Computed values

Ge7SSe2Te4 (space group Cm), neutral germanium-on-tellurium antisite defect (GeTe) (site 4 of 4), 42-atom simulation cell, with respect to the elemental phases / r2SCAN / defect formation energy 1.47 eV
MnHfAs2O8 (space group I-4m2), neutral manganese-on-arsenic antisite defect (MnAs) (site 2 of 2), 36-atom simulation cell, with respect to the elemental phases / r2SCAN (remark: not the ground state) / defect formation energy -0.49 eV
NaO (space group P63/mmc), neutral helium in an interstitial position (He_{i}), oxygen-rich, 32 atoms/cell / r²SCAN+D3(BJ) / defect formation energy 0.69 eV
CrTiVSe4 (space group P1), neutral selenium vacancy defect (Va_{Se}) (next to 1 Cr, 2 Ti and 1 V), 35-atom simulation cell, with respect to the elemental phases / r²SCAN+rVV10 (remark: doubtful: it includes the strain energy of another functional's geometry) / defect formation energy 3.57 eV
Hf3ZrMn2 (space group P4/mmm), neutral hafnium vacancy defect (VHf) (4-fold site), 24-atom simulation cell, with respect to the elemental phases / PBEsol / defect formation energy 3.35 eV
Sc3Ge2 (space group R-3), neutral scandium self-interstitial (Sc_{i}), scandium-rich, 30 atoms/cell / HSE06 (remark: doubtful: it includes the strain energy of another functional's geometry) / defect formation energy 0.90 eV
GaBAs2 (space group P3m1), neutral arsenic vacancy defect (VAs) (next to 1 B and 3 Ga), 36-atom simulation cell, with respect to the elemental phases / SevenNet-l3i5 (machine-learned potential) / defect formation energy 0.54 eV
CuSbSnS4 (space group Imma), neutral copper self-interstitial (Cu_{i}), 28-atom simulation cell, with respect to the elemental phases / rMS-RPBEl (remark: doubtful: it includes the strain energy of another functional's geometry) / defect formation energy 0.65 eV
NbNi5 (space group F-43m), neutral niobium vacancy defect (VNb), niobium-rich, 24 atoms/cell / MACE-MPA-0 (machine-learned potential) / defect formation energy 4.23 eV
NaBa4CuC2O10 (space group I-42m), neutral carbon vacancy defect (VC), 36-atom simulation cell, with respect to the elemental phases / r²SCAN+rVV10 / defect formation energy 6.94 eV
Zr4NbCN4 (space group R3m), neutral nitrogen vacancy defect (VN) (site 2 of 4), 30-atom simulation cell, with respect to the elemental phases / PET-MAD-S 1.6 (machine-learned potential) / defect formation energy 2.85 eV
WMoO4 (space group P-6m2), neutral tungsten vacancy defect (VW), (0001) biaxial strain ε = +2%, 24-atom cell, relative to the pure elements / rev-vdW-DF2 / defect formation energy 5.09 eV